Relaxed structures from a DFT study of these cases:
- a Si dangling bond (backed by three Si) with N in place of the Si near the interface of SiO2 on Si(001)
- a Si dangling bond (backed by three Si) near the interface of SiO2 on Si(001)

They can include metastable forms and reference structures, such as a clean host or a free molecule. Learned potentials proposed many of the starting structures, and made any amorphous part.

A periodic cell (H5NO86Si165, charge -2), relaxed in r2SCAN:
257
Lattice="12.1738 0 0 0 12.1738 0 -0.3008 0.1299 29.8115" pbc="T T T"
O 6 6.079 0.131
Si 9.384 11.242 0.173
O 3.697 1.422 0.259
Si 2.462 9.007 0.429
O 10.422 10.017 0.438
Si 2.123 1.083 0.621
Si 5.2 1.944 0.634
Si 9.557 3.256 0.552
Si 11.809 7.538 0.591
Si 4.504 5.579 0.667
Si 7.511 6.55 0.734
Si 7.14 10.564 0.674
O 9.996 0.223 1.106
N 0.706 4.223 1.284
Si 2.277 11.069 1.71
Si 3.533 7.384 1.845
Si 6.121 0.132 1.886
Si 0.137 5.663 1.881
Si 7.243 8.564 1.943
Si 10.933 9.34 1.877
Si 1.151 2.778 1.985
Si 8.457 4.807 1.984
Si 9.736 1.528 2.101
Si 4.858 3.749 2.082
Si 4.19 11.594 3.133
Si 10.332 5.506 3.243
Si 5.357 8.02 3.246
Si 0.5 10.405 3.156
Si 7.878 0.753 3.34
Si 1.769 6.701 3.271
Si 9.078 9.087 3.322
Si 11.621 1.887 3.385
Si 3.007 3.123 3.38
Si 6.681 4.31 3.41
Si 3.606 1.218 4.605
Si 6.008 6.186 4.647
Si 1.16 8.583 4.565
Si 4.784 9.833 4.612
Si 8.471 11.006 4.604
Si -0.043 12.171 4.645
Si 10.906 3.715 4.675
Si 2.413 4.955 4.713
Si 9.714 7.285 4.669
Si 7.238 2.487 4.762
Si 1.785 0.62 5.992
Si 5.393 1.836 6.034
Si 0.556 4.334 6.027
Si 7.856 6.743 6.015
Si 11.536 7.97 5.992
Si 2.966 9.195 5.976
Si 6.64 10.396 5.98
Si 10.287 11.595 5.999
Si 9.094 3.097 6.053
Si 4.224 5.562 6.055
Si 1.166 2.475 7.345
Si 9.695 1.252 7.376
Si 4.809 3.692 7.375
Si 8.456 4.918 7.396
Si -0.041 6.154 7.382
Si 3.593 7.386 7.384
Si 7.246 8.572 7.369
Si 10.895 9.778 7.373
Si 2.38 10.998 7.377
Si 6.032 12.201 7.384
Si 7.863 0.653 8.733
Si 11.519 1.875 8.727
Si 2.982 3.09 8.724
Si 10.298 5.536 8.735
Si 1.775 6.753 8.747
Si 5.431 7.961 8.75
Si 9.07 9.167 8.748
Si 0.545 10.406 8.735
Si 4.2 11.595 8.742
Si 6.629 4.293 8.751
Si -0.055 0.067 10.102
Si 3.588 1.265 10.089
Si 7.258 2.475 10.108
Si 10.919 3.707 10.098
Si 2.394 4.914 10.1
Si 6.012 6.113 10.125
Si 9.66 7.323 10.118
Si 1.138 8.571 10.09
Si 4.813 9.782 10.107
Si 8.465 11.01 10.098
Si 5.415 1.864 11.446
Si 2.971 9.153 11.435
Si 1.767 0.672 11.474
Si 9.085 3.118 11.464
Si 0.59 4.291 11.466
Si 4.19 5.511 11.512
Si 7.839 6.697 11.502
Si 11.495 7.942 11.455
Si 6.633 10.414 11.459
Si 10.285 11.639 11.455
Si 6.014 0.065 12.83
Si 9.697 1.31 12.823
Si 4.824 3.654 12.85
Si -0.018 6.114 12.808
Si 7.207 8.564 12.788
Si 10.85 9.779 12.772
Si 2.354 10.974 12.767
Si 1.204 2.495 12.888
Si 8.464 4.88 12.917
Si 3.548 7.36 12.851
Si 9.006 9.21 14.126
Si 0.52 10.333 14.092
Si 4.157 11.568 14.139
Si 7.845 0.758 14.169
Si 11.514 1.914 14.214
Si 10.373 5.523 14.191
Si 5.389 7.991 14.167
Si 3.066 3.023 14.29
Si 6.595 4.238 14.283
Si 1.752 6.707 14.252
Si 9.734 7.412 15.446
Si 8.381 11.075 15.45
Si -0.087 12.161 15.421
Si 5.989 6.176 15.497
Si 3.599 1.113 15.643
Si 10.936 3.721 15.645
Si 2.511 4.899 15.611
Si 1.065 8.554 15.567
Si 4.789 9.793 15.558
Si 7.16 2.401 15.758
Si 7.955 6.599 16.661
Si 10.296 11.445 16.728
Si 1.78 0.113 16.818
Si 2.844 9.366 16.827
Si 6.453 10.932 16.796
Si 8.9 3.562 16.895
Si 0.692 4.326 16.944
Si 11.265 8.47 16.899
Si 5.545 1.053 17.02
Si 4.315 5.585 17.025
O 8.305 5.074 17.15
O 10.751 9.967 17.277
O 2.334 10.833 17.34
O 0.41 5.777 17.633
H 4.805 4.366 17.739
H 10.056 0.16 17.898
O 7.853 7.625 17.93
O 1.253 0.762 18.222
O 1.048 3.351 18.213
O 3.08 8.441 18.179
O 6.895 10.161 18.197
O 9.24 3.11 18.439
O 11.357 7.85 18.413
Si 4.147 7.309 18.667
Si 7.036 8.677 18.835
Si 11.711 6.349 18.863
O 10.366 5.48 19.011
O 5.544 8.076 18.993
Si 1.575 2.088 19.07
Si 4.604 1.334 19.226
O 3.186 2.17 19.272
Si 9.663 4.157 19.611
O 4.337 12.008 19.837
O 3.703 6.728 20.144
O 5.608 2.134 20.22
O 0.407 6.327 20.206
O 7.842 8.807 20.228
O 8.382 4.638 20.443
O 0.77 1.983 20.474
O 10.751 3.427 20.521
H 2.133 10.999 20.592
O 6.039 5.694 20.807
O 7.977 1.446 21.093
H 2.376 7.961 21.119
O 8.733 11.13 21.147
Si 3.458 11.378 21.075
O 10.573 0.881 21.16
Si 11.521 2.205 21.214
Si 4.684 6.352 21.403
Si 6.536 2.018 21.54
Si 7.252 4.918 21.54
Si 8.115 9.692 21.556
Si 9.098 0.432 21.675
Si 0.505 6.944 21.694
O 4.184 10.08 21.713
O 1.69 8.037 21.791
O 6.73 3.506 22.144
O 11.28 7.655 22.06
O 3.33 0.335 22.228
O 5.069 7.691 22.208
O 3.957 5.254 22.332
O 6.701 9.838 22.311
O 9.157 9.014 22.566
Si 5.23 9.248 22.614
O 5.84 1.067 22.663
O 0.727 5.688 22.684
O 11.754 2.653 22.75
O 7.754 5.846 22.768
O 3.876 2.689 23.123
Si 4.308 1.141 23.227
O 9.914 4.54 23.223
O 9 0.522 23.287
Si 10.364 8.215 23.258
Si 3.829 4.224 23.58
Si 10.957 3.495 23.887
Si 8.908 5.626 23.889
O 9.722 7 24.127
Si 1.036 5.296 24.216
O 11.275 9.123 24.244
O 4.999 9.4 24.213
O 2.394 4.449 24.267
O 11.27 0.225 24.474
Si 9.813 0.905 24.628
O 4.2 0.501 24.712
O 4.989 4.492 24.677
O 10.059 2.496 24.777
O -0.148 4.328 24.767
O 1.667 12.001 24.989
O 1.15 6.642 25.08
O 4.787 7.024 25.153
O 8.303 5.074 25.266
Si 5.434 8.469 25.481
O 7.059 8.421 25.632
Si 0.188 12.161 25.633
Si 3.049 0.124 25.799
O 9.034 0.389 25.914
Si 4.886 5.583 25.881
Si 11.166 9.361 25.86
O 9.574 9.38 26.103
O 11.901 10.745 26.314
Si 1.121 7.37 26.529
O 2.261 8.521 26.53
O 0.265 1.325 26.578
O 3.578 5.23 26.731
O 11.865 8.129 26.652
Si 8.068 9.2 26.656
O 3.317 11.002 26.714
O 2.843 1.396 26.782
Si 7.702 5.025 26.773
O 6.212 5.658 26.782
O 7.437 10.68 26.811
O 4.814 8.964 26.892
O 7.466 3.501 27.229
Si 8.189 12.061 27.191
Si 3.326 9.487 27.279
Si 1.486 1.942 27.513
O 7.064 0.965 27.578
O 1.689 3.561 27.661
O 8.696 5.869 27.721
O 1.36 6.22 27.652
Si 2.441 5.003 27.866
O 8.177 8.426 28.057
Si 7.051 2.398 28.343
O 9.213 11.785 28.407
Si 8.764 7.095 28.822
O 1.167 1.235 28.924
O 3.032 9.43 28.862
O 5.574 2.555 29.009
H 6.102 10.467 29.211
O 3.225 5.18 29.26
O 10.319 7.368 29.267
O 8.122 2.43 29.512
O 0.697 8.472 29.792

A periodic cell (H5NO86Si165, charge -2), relaxed in r2SCAN:
257
Lattice="12.1738 0 0 0 12.1738 0 -0.3008 0.1299 29.8115" pbc="T T T"
O 1.032 8.215 0.029
O 5.986 6.104 0.116
Si 9.461 11.14 0.186
O 3.722 1.503 0.275
N 10.925 4.073 0.387
Si 2.465 8.969 0.443
O 10.483 9.915 0.476
Si 2.136 1.19 0.638
Si 11.868 7.325 0.609
Si 5.245 1.966 0.688
Si 4.495 5.617 0.678
Si 7.499 6.58 0.712
Si 7.181 10.553 0.682
Si 9.51 3.307 0.787
O 10.047 0.158 1.097
Si 11.895 5.029 1.376
Si 2.27 11.1 1.689
Si 6.13 0.113 1.897
Si 3.508 7.378 1.906
Si 10.997 9.198 1.896
Si 1.114 2.943 1.981
Si 7.256 8.564 1.959
Si 9.733 1.417 2.12
Si 4.842 3.779 2.098
Si 8.374 4.904 2.077
Si 1.617 6.634 3.148
Si 4.184 11.591 3.128
Si 10.356 5.487 3.232
Si 0.533 10.356 3.158
Si 5.363 8.016 3.252
Si 9.115 9.043 3.324
Si 7.871 0.72 3.376
Si 11.632 1.91 3.364
Si 2.973 3.188 3.388
Si 6.635 4.305 3.46
Si 1.216 8.518 4.536
Si 3.591 1.242 4.573
Si 4.787 9.831 4.615
Si 8.5 10.969 4.612
Si -0.022 12.164 4.606
Si 10.886 3.706 4.686
Si 2.389 5.033 4.691
Si 6.011 6.199 4.681
Si 9.759 7.26 4.683
Si 7.239 2.477 4.78
Si 1.79 0.621 5.977
Si 5.377 1.837 6.028
Si 0.56 4.338 6.011
Si 7.883 6.734 6.021
Si 11.579 7.977 5.984
Si 2.97 9.188 5.977
Si 6.649 10.389 5.974
Si 10.312 11.602 5.987
Si 9.092 3.088 6.073
Si 4.208 5.567 6.058
Si 1.168 2.479 7.332
Si 9.701 1.242 7.38
Si 4.807 3.697 7.372
Si 8.457 4.914 7.41
Si -0.038 6.152 7.378
Si 3.603 7.392 7.394
Si 7.262 8.568 7.368
Si 10.919 9.78 7.362
Si 2.389 10.998 7.368
Si 6.032 12.198 7.375
Si 7.862 0.649 8.73
Si 11.528 1.875 8.723
Si 2.983 3.088 8.721
Si 10.305 5.537 8.738
Si 1.781 6.749 8.745
Si 9.086 9.174 8.74
Si 0.557 10.41 8.734
Si 4.204 11.595 8.738
Si 6.627 4.288 8.755
Si 5.442 7.961 8.753
Si -0.047 0.069 10.101
Si 3.596 1.266 10.086
Si 7.264 2.474 10.108
Si 10.927 3.706 10.097
Si 2.401 4.913 10.099
Si 6.019 6.113 10.127
Si 9.669 7.328 10.115
Si 1.145 8.57 10.086
Si 4.819 9.783 10.106
Si 8.468 11.009 10.095
Si 5.422 1.865 11.446
Si 2.977 9.153 11.434
Si 1.775 0.673 11.473
Si 9.092 3.117 11.463
Si 0.597 4.291 11.466
Si 4.197 5.511 11.512
Si 7.848 6.7 11.499
Si 11.503 7.945 11.453
Si 6.639 10.415 11.459
Si 10.289 11.642 11.452
Si 6.021 0.067 12.83
Si 9.704 1.312 12.823
Si -0.01 6.117 12.807
Si 7.213 8.565 12.787
Si 10.856 9.783 12.77
Si 2.361 10.975 12.767
Si 1.213 2.496 12.888
Si 4.834 3.657 12.851
Si 8.474 4.882 12.915
Si 3.555 7.361 12.852
Si 9.013 9.214 14.124
Si 0.527 10.337 14.091
Si 4.165 11.569 14.138
Si 7.852 0.762 14.169
Si 11.523 1.915 14.213
Si 10.382 5.526 14.19
Si 5.397 7.993 14.168
Si 3.075 3.026 14.29
Si 6.605 4.243 14.283
Si 1.759 6.71 14.253
Si 9.742 7.416 15.443
Si 8.39 11.079 15.449
Si -0.076 12.165 15.423
Si 6 6.18 15.499
Si 3.61 1.117 15.642
Si 10.947 3.723 15.643
Si 2.521 4.902 15.613
Si 1.074 8.558 15.567
Si 4.797 9.796 15.558
Si 7.171 2.407 15.76
Si 7.966 6.604 16.663
Si 10.305 11.448 16.729
Si 1.792 0.118 16.82
Si 2.852 9.37 16.827
Si 6.461 10.938 16.795
Si 8.913 3.567 16.896
Si 0.701 4.327 16.945
Si 11.272 8.472 16.898
Si 5.554 1.061 17.024
Si 4.325 5.589 17.026
O 8.32 5.08 17.154
O 10.759 9.97 17.276
O 2.345 10.837 17.341
O 0.415 5.78 17.629
H 4.815 4.371 17.742
H 10.066 0.162 17.899
O 7.865 7.633 17.932
O 1.272 0.768 18.226
O 1.055 3.357 18.218
O 3.089 8.444 18.179
O 6.905 10.169 18.196
O 9.256 3.112 18.438
O 11.362 7.851 18.411
Si 4.158 7.314 18.666
Si 7.046 8.685 18.834
Si 11.723 6.353 18.863
O 10.382 5.481 19.024
O 5.554 8.083 18.99
Si 1.586 2.096 19.075
Si 4.616 1.35 19.233
O 3.198 2.187 19.28
Si 9.674 4.156 19.614
O 4.341 12.025 19.843
O 3.716 6.733 20.144
O 5.623 2.14 20.233
O 0.429 6.338 20.2
O 7.85 8.82 20.228
O 8.388 4.637 20.439
O 0.778 1.984 20.477
O 10.754 3.421 20.53
H 2.138 11.026 20.611
O 6.054 5.713 20.81
O 7.996 1.468 21.122
H 2.402 7.958 21.116
Si 3.469 11.394 21.085
O 10.584 0.88 21.185
Si 11.531 2.205 21.224
O 8.727 11.146 21.159
Si 4.694 6.36 21.405
Si 7.266 4.932 21.54
Si 6.549 2.035 21.556
Si 8.123 9.699 21.559
Si 9.106 0.44 21.7
Si 0.529 6.946 21.691
O 4.2 10.089 21.699
O 1.724 8.027 21.797
O 11.311 7.67 22.058
O 3.354 0.342 22.248
O 6.734 3.528 22.153
O 5.069 7.699 22.216
O 3.97 5.254 22.328
O 6.714 9.832 22.325
O 9.181 9.025 22.554
Si 5.234 9.257 22.614
O 5.857 1.088 22.684
O 0.738 5.682 22.675
O 11.771 2.659 22.757
O 7.781 5.864 22.759
O 3.885 2.699 23.153
O 9.938 4.552 23.218
O 9.008 0.516 23.314
Si 4.325 1.153 23.25
Si 10.39 8.233 23.251
Si 3.845 4.242 23.59
Si 10.972 3.504 23.89
Si 8.936 5.644 23.879
O 9.751 7.017 24.118
Si 1.046 5.309 24.213
O 11.295 9.147 24.237
O 4.987 9.426 24.209
O 2.415 4.481 24.284
O 11.292 0.247 24.479
Si 9.83 0.914 24.646
O 4.22 0.512 24.736
O 5.009 4.523 24.679
O 10.066 2.509 24.779
O -0.13 4.334 24.77
O 1.686 12.021 25.001
O 1.146 6.667 25.059
O 4.782 7.055 25.154
O 8.334 5.098 25.258
Si 5.431 8.501 25.478
O 7.056 8.468 25.617
Si 0.206 12.178 25.641
Si 3.063 0.143 25.82
Si 4.912 5.617 25.88
Si 11.175 9.381 25.854
O 9.077 0.397 25.951
O 9.582 9.401 26.084
O -0.261 10.762 26.316
Si 1.128 7.396 26.508
O 2.266 8.548 26.502
O 0.28 1.339 26.591
O 11.87 8.147 26.645
Si 8.083 9.203 26.655
O 2.857 1.423 26.794
Si 7.708 5.022 26.752
O 3.628 5.245 26.761
O 6.248 5.721 26.761
O 3.315 11.028 26.75
O 4.816 8.992 26.892
O 7.474 10.69 26.862
O 7.38 3.487 27.122
Si 8.279 12.041 27.248
Si 3.322 9.499 27.284
Si 1.497 1.974 27.515
O 1.382 6.243 27.625
O 7.217 0.967 27.735
O 1.7 3.594 27.653
O 8.704 5.791 27.757
Si 2.461 5.032 27.859
O 8.209 8.369 28.018
Si 7.175 2.462 28.361
O 9.329 11.685 28.422
Si 8.799 7.054 28.816
O 1.185 1.297 28.942
O 3.015 9.397 28.86
O 5.746 2.575 29.13
H 6.145 10.449 29.22
O 8.4 2.725 29.344
O 3.182 5.197 29.293
O 10.343 7.35 29.257

A periodic cell (H5NO86Si165), relaxed in r2SCAN:
257
Lattice="12.1738 0 0 0 12.1738 0 -0.3008 0.1299 29.8115" pbc="T T T"
O 5.977 6.092 0.095
Si 9.413 11.184 0.123
O 3.728 1.433 0.237
Si 2.457 9.003 0.403
O 10.444 9.989 0.474
Si 2.147 1.08 0.579
Si 4.479 5.592 0.642
Si 7.456 6.657 0.644
Si 11.806 7.525 0.589
Si 7.149 10.569 0.637
Si 5.221 1.945 0.652
O 9.984 0.242 1.007
Si 9.071 3.156 1.095
N 0.402 4.113 1.265
Si 2.28 11.065 1.684
Si 3.524 7.386 1.833
Si 6.115 0.107 1.879
Si 1.107 2.749 1.944
Si 0.097 5.64 1.874
Si 7.223 8.6 1.946
Si 10.951 9.309 1.911
Si 4.841 3.762 2.062
Si 8.417 5.09 2.095
Si 9.767 1.302 2.228
Si 4.179 11.573 3.126
Si 5.343 8.018 3.241
Si 0.52 10.387 3.158
Si 10.374 5.554 3.331
Si 1.77 6.66 3.254
Si 9.078 9.066 3.329
Si 7.822 0.683 3.407
Si 11.666 1.836 3.421
Si 2.975 3.139 3.354
Si 6.644 4.287 3.433
Si 3.584 1.214 4.572
Si 1.153 8.55 4.553
Si 4.77 9.821 4.618
Si 10.892 3.681 4.684
Si 2.406 4.942 4.72
Si 6.008 6.196 4.657
Si 9.698 7.31 4.738
Si 8.473 10.949 4.653
Si -0.034 12.117 4.683
Si 7.246 2.477 4.782
Si 1.794 0.607 6.001
Si 5.367 1.83 6.022
Si 0.551 4.313 6.031
Si 11.546 7.97 6.017
Si 2.954 9.168 5.974
Si 6.616 10.376 6.001
Si 10.286 11.572 6.03
Si 9.093 3.082 6.081
Si 4.222 5.541 6.059
Si 7.84 6.734 6.051
Si 9.691 1.233 7.395
Si 1.162 2.457 7.354
Si 4.804 3.678 7.381
Si 8.447 4.906 7.418
Si -0.051 6.135 7.387
Si 3.593 7.371 7.387
Si 7.234 8.563 7.397
Si 10.896 9.763 7.404
Si 2.376 10.975 7.378
Si 6.018 12.196 7.383
Si 7.848 0.642 8.739
Si 11.517 1.862 8.739
Si 2.976 3.078 8.732
Si 10.292 5.524 8.748
Si 1.773 6.731 8.747
Si 4.192 11.581 8.745
Si 6.62 4.276 8.764
Si 5.418 7.949 8.767
Si 9.064 9.153 8.767
Si 0.547 10.397 8.752
Si -0.058 0.056 10.115
Si 3.581 1.251 10.092
Si 7.251 2.462 10.119
Si 10.915 3.694 10.107
Si 2.391 4.901 10.108
Si 6.006 6.1 10.134
Si 9.654 7.31 10.132
Si 1.138 8.553 10.092
Si 4.805 9.774 10.117
Si 8.454 11 10.105
Si 2.965 9.142 11.442
Si 1.763 0.664 11.482
Si 5.407 1.851 11.451
Si 9.08 3.107 11.471
Si 0.585 4.281 11.472
Si 4.185 5.5 11.52
Si 7.833 6.685 11.51
Si 11.494 7.93 11.459
Si 6.626 10.404 11.467
Si 10.276 11.63 11.46
Si 6.009 0.056 12.835
Si 9.693 1.3 12.828
Si -0.02 6.105 12.813
Si 7.201 8.553 12.793
Si 10.845 9.77 12.773
Si 2.348 10.964 12.772
Si 1.201 2.486 12.893
Si 4.821 3.644 12.854
Si 8.46 4.869 12.923
Si 3.544 7.351 12.857
Si 9.003 9.202 14.127
Si 0.514 10.327 14.094
Si 4.152 11.558 14.14
Si 7.841 0.752 14.17
Si 11.51 1.906 14.216
Si 10.369 5.515 14.193
Si 5.386 7.982 14.172
Si 3.063 3.016 14.293
Si 6.591 4.23 14.287
Si 1.749 6.699 14.257
Si 9.731 7.405 15.446
Si 8.379 11.069 15.447
Si -0.089 12.156 15.423
Si 5.987 6.168 15.501
Si 3.6 1.106 15.639
Si 10.935 3.714 15.644
Si 2.513 4.892 15.612
Si 1.061 8.549 15.567
Si 4.785 9.786 15.559
Si 7.16 2.395 15.76
Si 7.954 6.595 16.664
Si 10.292 11.443 16.729
Si 1.78 0.11 16.818
Si 2.84 9.361 16.828
Si 6.451 10.93 16.793
Si 8.901 3.556 16.898
Si 0.69 4.324 16.94
Si 11.261 8.466 16.899
Si 5.545 1.052 17.017
Si 4.314 5.577 17.027
O 8.305 5.068 17.144
O 10.747 9.963 17.268
O 2.333 10.83 17.334
O 0.408 5.783 17.61
H 4.805 4.353 17.732
H 10.05 0.159 17.897
O 7.854 7.626 17.927
O 1.259 0.768 18.215
O 1.041 3.355 18.211
O 3.073 8.432 18.173
O 6.896 10.161 18.189
O 9.247 3.105 18.437
O 11.357 7.847 18.409
Si 4.145 7.306 18.665
Si 7.034 8.677 18.83
Si 11.719 6.346 18.853
O 10.378 5.472 19.003
O 5.54 8.077 18.977
Si 1.578 2.094 19.065
Si 4.606 1.35 19.221
O 3.19 2.186 19.258
Si 9.671 4.154 19.608
O 4.335 12.023 19.824
O 3.706 6.726 20.141
O 5.612 2.147 20.214
O 0.43 6.327 20.186
O 7.833 8.813 20.225
O 8.39 4.643 20.435
O 0.778 1.981 20.47
O 10.755 3.424 20.523
H 2.133 11.012 20.588
O 6.049 5.71 20.797
O 7.99 1.474 21.085
H 2.393 7.977 21.112
O 8.712 11.149 21.135
Si 3.462 11.386 21.062
O 10.58 0.879 21.165
Si 11.529 2.203 21.209
Si 4.691 6.356 21.397
Si 6.544 2.037 21.531
Si 7.259 4.93 21.527
Si 8.115 9.703 21.547
Si 9.096 0.445 21.663
Si 0.528 6.94 21.675
O 4.199 10.084 21.681
O 1.715 8.028 21.793
O 11.302 7.652 22.04
O 6.73 3.525 22.14
O 3.346 0.334 22.227
O 5.068 7.694 22.209
O 3.976 5.252 22.33
O 6.713 9.831 22.329
O 9.186 9.041 22.539
Si 5.23 9.254 22.596
O 5.855 1.083 22.656
O 11.768 2.655 22.744
O 0.743 5.68 22.665
O 7.768 5.86 22.755
O 3.879 2.69 23.141
Si 4.324 1.145 23.219
O 9.942 4.565 23.207
Si 10.388 8.234 23.224
O 8.993 0.532 23.28
Si 3.843 4.23 23.579
Si 10.976 3.512 23.869
Si 8.936 5.655 23.858
O 9.737 7.033 24.109
Si 1.049 5.304 24.198
O 11.302 9.139 24.216
O 4.972 9.417 24.196
O 2.419 4.478 24.284
O 11.269 0.237 24.459
Si 9.819 0.932 24.602
O 4.224 0.5 24.709
O 5.004 4.499 24.684
O 10.066 2.52 24.761
O -0.128 4.333 24.761
O 1.677 12.023 24.968
O 1.144 6.659 25.057
O 4.792 7.038 25.156
O 8.344 5.117 25.255
Si 5.42 8.495 25.456
O 7.049 8.463 25.602
Si 0.197 12.174 25.606
Si 3.059 0.138 25.777
Si 11.178 9.383 25.823
O 9.043 0.439 25.911
Si 4.901 5.596 25.872
O 9.579 9.428 26.057
O -0.257 10.759 26.295
Si 1.11 7.388 26.498
O 2.25 8.54 26.513
O 0.269 1.337 26.56
O 11.852 8.146 26.638
Si 8.076 9.234 26.6
Si 7.718 5.037 26.734
O 3.302 11.027 26.723
O 2.858 1.418 26.76
O 3.614 5.245 26.76
O 6.235 5.671 26.776
O 7.451 10.714 26.818
O 4.809 8.988 26.877
O 7.476 3.493 27.157
Si 8.268 12.057 27.192
Si 3.316 9.503 27.255
Si 1.495 1.958 27.472
O 1.683 3.577 27.644
O 1.359 6.239 27.629
O 7.226 0.976 27.759
Si 2.434 5.02 27.839
O 8.7 5.817 27.763
O 8.207 8.43 27.993
Si 7.137 2.469 28.345
O 9.32 11.698 28.368
Si 8.763 7.112 28.771
O 3.025 9.423 28.847
O 1.186 1.254 28.898
O 5.706 2.588 29.094
H 6.094 10.458 29.189
O 3.172 5.176 29.274
O 10.298 7.348 29.287
O 8.288 2.754 29.468
O 0.687 8.456 29.796
